Calculated properties

CsRbAg6S4 (C2/m)
functional: HSE06
calculated Eg: 3.04 eV